When the reaction Si-N + HCl → Si-Cl + H-N of one molecule with one Si-N bond in silicon-rich amorphous SiN:H network in which H makes up 13% of the atoms (Si$_{52}$N$_{56}$H$_{16}$ cell) (for cleavage of one 1.76 Å bond selected for a low saddle-point energy, between the attacked Si (bonded to 3 N, 1 Si) and the leaving N (bonded to 3 Si, at 106° and 117° to the bond)) is calculated with rev-vdW-DF2 on r2SCAN+rVV10 geometries (remark: barely checked against measurements; the glass is a bond-switching model; probably about 0.2 eV too low, to judge by coupled cluster on molecules; the highest of 2 saddles; the attacked bond doesn't fully break), the energy of the transition state with respect to the separated reactants (free molecule and glass) is -0.12 eV and the activation energy E$_{a}$ from the lowest-energy pre-reaction state at the bond is 0.27 eV. When the reaction In-O + NH3 → In-NH2 + H-O of one molecule with one In-O bond in amorphous InGaZnO4 (at one 2.13 Å bond picked as typical, with the attacked In bonded to 5 O, and the leaving O to 1 Ga, 2 Zn and 1 In at angles of 110°, 114° and 116° to the bond) is calculated with r2SCAN on r2SCAN+rVV10 geometries (remark: barely checked against measurements; a learned potential made the glass; other bonds change too; probably about 0.2 eV too low, to judge by coupled cluster on molecules; the search is unsure in glasses with a metal), the energy of the transition state with respect to the separated reactants (free molecule and glass) is 2.30 eV. We ran rev-vdW-DF2 on r2SCAN+rVV10 geometries on the reaction Ge-Se + H2 → Ge-H + H-Se of one molecule with one Ge-Se bond in amorphous GeSe (at one 2.38 Å bond picked as typical, with the attacked Ge bonded to 2 Se and 2 Ge, and the leaving Se to 2 Ge at an angle of 105° to the bond) (remark: barely checked against measurements; a learned potential made the glass; other bonds change too; probably about 0.2 eV too low, to judge by coupled cluster on molecules) and found that its energy of the transition state with respect to the separated reactants (free molecule and glass) is 1.62 eV and its activation energy E$_{a}$ from the lowest-energy pre-reaction state at the bond is 1.04 eV. When the reaction Si-C + CH3OH → Si-OCH3 + H-C of one molecule with one Si-C bond in hydrogenated a-SiC containing 42 atom % H (Si$_{40}$C$_{44}$H$_{60}$ supercell) (at one 1.88 Å bond picked as typical, with the attacked Si bonded to 3 C and 1 Si, and the leaving C to 2 H and 2 Si at angles of 101°, 113° and 116° to the bond) is calculated with r2SCAN+rVV10 (remark: barely checked against measurements; the glass is a bond-switching model; probably about 0.2 eV too low, to judge by coupled cluster on molecules), the energy of the transition state with respect to the separated reactants (free molecule and glass) is 2.89 eV and the activation energy E$_{a}$ from the lowest-energy pre-reaction state at the bond is 2.94 eV. When the etch step (*Ge)2(*GeBr)GeBr + Cl(g) → (*Ge)2GeBrCl + *GeBr• (Cl• breaking the Ge-Ge dimer bond) on Ge(100)-(2×1), with one Br on each dimer atom (1.28 nm² cell) is calculated with HSE06-D3(BJ)//r2SCAN+rVV10 with a ωB97M-V cluster correction (remark: r2SCAN+rVV10 missed its lab check on barriers; a barrierless path may exist; semilocal DFT tends to lower or remove radicals' barriers; without the halogen atom's spin-orbit coupling), the transition-state energy relative to the separated reactants is -1.03 eV. When the reaction Si-O + HCl → Si-Cl + H-O of one molecule with one Si-O bond in amorphous La2Si2O7 (at one 1.69 Å bond picked as typical, with the attacked Si bonded to 4 O, and the leaving O to 2 Si and 1 La at angles of 90° and 135° to the bond) is calculated with r2SCAN+rVV10 (remark: barely checked against measurements; a learned potential made the glass; other bonds change too; probably about 0.2 eV too low, to judge by coupled cluster on molecules; the search is unsure in glasses with a metal; the highest of 3 saddles; leaves out any barrier to the bond's final parting; includes a lasting rearrangement of the glass), the energy of the transition state with respect to the separated reactants (free molecule and glass) is 3.23 eV. When the reaction Se-Se + HBr → Se-Br + H-Se of one molecule with one Se-Se bond in glassy GeSe$_{2}$ (mean of representative bonds, n = 3) is calculated with r2SCAN+rVV10 (remark: barely checked against measurements; a learned potential made the glass; probably about 0.2 eV too low, to judge by coupled cluster on molecules; many such bonds gave no path; at some sites the attacked bond doesn't fully break; at some sites it includes a lasting rearrangement of the glass), the energy of the transition state with respect to the separated reactants (free molecule and glass) is 1.11 eV. When the reaction Si-O + NH3 → Si-NH2 + H-O of one molecule with one Si-O bond in borosilicate glass with four B to 15 Si (modelled as Si30B8O72) (at one 1.61 Å bond picked as typical, with the attacked Si bonded to 4 O, and the leaving O to 2 Si at an angle of 153° to the bond) is calculated with r2SCAN on r2SCAN+rVV10 geometries (remark: barely checked against measurements; the glass is a bond-switching model; probably about 0.2 eV too low, to judge by coupled cluster on molecules), the energy of the transition state with respect to the separated reactants (free molecule and glass) is 1.82 eV.